HfSi3O8 (C2/m, #12) / DFT-PBE / mean Hf-site bond distance (CN = 6) 2.047 Å